r²SCAN predicts that ruthenium dioxide in #136 has a largest atomic moment of 0.75 μB, a magnetisation of 0.00 T, a size of the spin polarisation at Fermi level of 0.00 % and a lead of parallel spins over the best other order of -30.5 meV per magnetic atom.
r²SCAN+rVV10 gives La₅Pb₂As in #55 a largest atomic moment of 0.10 μB, a magnetisation of 0.00 T, a size of the spin polarisation at Fermi level of 0.00 % and a lead of parallel spins over the best other order of -24 meV per magnetic atom.
r²SCAN+U+rVV10 gives MnTaOF₅·4H₂O in #4 (remark: the magnetic order is undecided) a largest atomic moment of 4.20 μB, a magnetisation of 0.29 T and a lead of parallel spins over the best other order of -1 meV per magnetic atom.
r²SCAN+rVV10 gives SrGdCuSe₃ in #62 a largest atomic moment of 6.98 μB, a magnetisation of 0.00 T and a lead of parallel spins over the best other order of -1 meV per magnetic atom.